Simulation summary

When a phosphorus dopant on a nitrogen site (next to 3 Nb and 3 Zr) in monoclinic Nb3TaZr2N6 (Pm) (1 in 12) is calculated with HSE06, the energy of substitution is 3.4 eV. We ran r2SCAN on a rhodium dopant on a copper site in cuprite cuprous oxide (1 in 16) and found that its energy of substitution is 1.1 eV. We ran PBEsol on a germanium dopant on an aluminum site in cubic AlFeMnV (F-43m) (1 in 8) and found that its energy of substitution is -0.2 eV. When a tellurium dopant on an aluminum site in rhombohedral perovskite AlBiO3 (1 in 8) is calculated with r2SCAN, the energy of substitution is 9.9 eV. We ran r²SCAN+SOC on a titanium dopant on a scandium site in tetragonal Rh2ZrSc (P4/mmm) (1 in 8) (remark: doubtful: it includes the strain energy of another functional's geometry) and found that its energy of substitution is 0.8 eV. We ran r2SCAN on a bismuth dopant on a magnesium site in ilmenite magnesium titanate (1 in 8) and found that its energy of substitution is 6.4 eV. We ran r2SCAN on a cobalt dopant on an iron site (site 1 of 4) in monoclinic GaFe8Sc3 (Cm) (1 in 24) and found that its energy of substitution is -0.4 eV. We ran PBEsol+D3(BJ) on a selenium dopant on an oxygen site (site 2 of 3) in huntite (Mg3CaC4O12) (1 in 24) (remark: doubtful: it includes the strain energy of another functional's geometry) and found that its energy of substitution is 5.7 eV. We ran HSE06 on a zirconium dopant on a cobalt site in L12 Co3Ta (1 in 24) and found that its energy of substitution is 1.4 eV. When a cobalt dopant on a nickel site (site 1 of 2) in hexagonal Ni6PdFe (P-6m2) (1 in 18) is calculated with r²SCAN+rVV10 (remark: doubtful: it includes the strain energy of another functional's geometry), the energy of substitution is -0.1 eV. When a lithium dopant on a silver site in cubic Ag3Pt (Pm-3m) (1 in 24) is calculated with PBEsol, the energy of substitution is -0.8 eV. When a molybdenum dopant on a tungsten site in hexagonal WMnN2 (P6_3/mmc) (1 in 8) is calculated with r2SCAN (remark: doubtful), the energy of substitution is -0.1 eV. When F substituting for O (site 4 of 4) in HfSn3O8 (P2) (1 in 16) is calculated with LDA (remark: doubtful: it includes the strain energy of another functional's geometry), the energy of substitution is 0.8 eV. We ran HSE06 on a tin dopant on an indium site (next to 4 As) in tetragonal AlIn5P4As2 (P-4m2) (1 in 20) (remark: doubtful: it includes the strain energy of another functional's geometry) and found that its energy of substitution is 1.4 eV. We ran r2SCAN on a copper dopant on a gold site (8-fold site) in monoclinic Al2Au3Sr3 (P2_1/m) (1 in 12) and found that its energy of substitution is 1.7 eV. When Cd substituting for Ag in Zr2AgIn (P4/mmm) (1 in 8) is calculated with HSE06 (remark: doubtful: it includes the strain energy of another functional's geometry), the energy of substitution is -0.2 eV. We ran PET-MAD-S 1.6 (machine-learned potential) on a bromine dopant on a tellurium site (3-fold site) in hexagonal Sb2Te (P-3m1) (1 in 12) (remark: doubtful: it includes the strain energy of another functional's geometry) and found that its energy of substitution is -0.1 eV. We ran r²SCAN-L on a lead dopant on a magnesium site in tetragonal MgCa4Ba (P4/mmm) (1 in 4) (remark: doubtful: it includes the strain energy of another functional's geometry) and found that its energy of substitution is -1.3 eV. We ran PBEsol on a manganese dopant on a copper site in chalcopyrite copper aluminum ditelluride (1 in 8) and found that its energy of substitution is 1.3 eV. We ran HSE06 on an antimony dopant on a selenium site (next to 1 Ag, 2 Al and 1 Sn) in orthorhombic SnAlAgSe4 (Imma) (1 in 16) (remark: doubtful: it includes the strain energy of another functional's geometry) and found that its energy of substitution is 2.3 eV. When a cadmium dopant on a calcium site in rock-salt calcium oxide (Fm-3m) (1 in 16) is calculated with r2SCAN, the energy of substitution is 3.8 eV. When a zirconium dopant on a titanium site in orthorhombic potassium metatitanate (K2TiO3) (Cmcm) (1 in 6) is calculated with PBEsol, the energy of substitution is 0.0 eV. When a lanthanum dopant on a zirconium site in orthorhombic NbZrO4F (P222_1) (1 in 4) is calculated with PBEsol, the energy of substitution is 2.1 eV. We ran AM05 on a germanium dopant on a copper site in chalcopyrite CuBSe2 (1 in 10) (remark: doubtful: it includes the strain energy of another functional's geometry) and found that its energy of substitution is 3.0 eV.